DFT results

Formula; Symmetry; Theory; Density of states effective mass for electrons [m0]; Effective density of states in the conduction band at room temperature [cm⁻³]; Energy of the next conduction band above the lowest one [eV]; mh* [m0]; Hole density-of-states effective mass [m0]; Effective density of states in the valence band at room temperature [cm⁻³]
Sr6Te3SeS2; #12; r²SCAN+rVV10; 0.97; 2.4e+19; 0.52; 0.72; 1.2; 3.2e+19